With HSE06 hybrid DFT, we obtain for Ba2TlTaO6 (Fm-3m) a unit-cell edge length a of 8.408 Å, a calculated density of 8.449 g/cc, an average distance from each atom to its closest neighbor of 2.203 Å, a minimum first-shell coordination distance d_min of O of 1.979 Å and a longest O bond length in the first coordination shell of 2.224 Å. Experiment gives it a = 8.42 Å (ordered perovskite).
Calculations on tetragonal MgSc3Co2 (#123) with optB88-vdW yield a N(E) within ~0.4 eV of EF of 0.682 states/eV per atom, a spin polarisation near the Fermi level of 12.26 % and a max. atomic spin moment ms of 0.630 μ_B.
Calculations on hexagonal TiPtAl (#194) with DFT (PBEsol) yield a N(E) within ~0.2 eV of EF of 0.698 states/eV per atom.
Calculations on tetragonal AgCuZnSiSe4 (#82) ((100) in-plane biaxial strain of +1%, no out-of-plane cell relaxation) with HSE06 hybrid DFT yield a min. optical phonon freq. at Γ (imag. as negative) of 52.57 cm⁻¹.